Simulation summary

| Compound | Theory | Remark | Result |
|---|---|---|---|
| on Mo(110), the step Mo(CH3C(O)CC(CH3)O)(a) → Mo(a) + CH3C(O)CC(CH3)O(a) | optB88-vdW//rev-vdW-DF2 | the same calculation in rev-vdW-DF2 missed its lab check | Ea from the adsorbed reactant 0.52 eV |
| reaction cyclo[CH(SiH3)CHCHCHCH]* → (Cp)* + SiH3* on Si/Ti-terminated C54-TiSi2(131) (axes a < b < c) | rev-vdW-DF2 | this method missed its lab check | Ea from the adsorbed reactant 0.62 eV; apparent activation barrier, referenced to the gas-phase reactant -1.75 eV |
| CCCCC* decomposition to CCC* + C2* on an Al-terminated γ-TiAl(110) slab | rev-vdW-DF2 | this method missed its lab check; the saddle has no imaginary mode on a rigid slab; the barrier may be too low, as DFT didn't follow the whole path | Ea from the adsorbed reactant 1.32 eV |
| MoSi2(10-11) surface reaction CH2CH* → C2H2* + H* (hexagonal crystal structure, Si-terminated slab) | RPBE//rev-vdW-DF2 | the saddle has no imaginary mode on a rigid slab; the barrier may be too low, as DFT didn't follow the whole path | Ea from the adsorbed reactant 0.94 eV |
| the reaction CH2CH* → C2H2* + H* on Al/Sc-terminated Al3Sc(111) | RPBE//rev-vdW-DF2 | - | Ea from the adsorbed reactant 0.46 eV |
| reaction Al(N(CH3)2)Cl2* → Al(N(CH3)2)Cl* + Cl* on Al-terminated θ-CuAl2(001) | RPBE//rev-vdW-DF2 | - | Ea from the adsorbed reactant 0.23 eV; apparent activation barrier, referenced to the gas-phase reactant -0.95 eV |
| breakdown of Rh(CH3)(CO)2 already adsorbed on rhodium (211) into Rh(CO)2* and CH3* | r2SCAN+rVV10//rev-vdW-DF2 | the same calculation in rev-vdW-DF2 missed its lab check; the slab's lower magnetic state isn't used | Ea from the adsorbed reactant 0.04 eV |
| CC(O)O* dissociation to CCO* + O* at the (111) surface of copper | optB88-vdW//rev-vdW-DF2 | the same calculation in rev-vdW-DF2 missed its lab check | Ea from the adsorbed reactant 0.32 eV |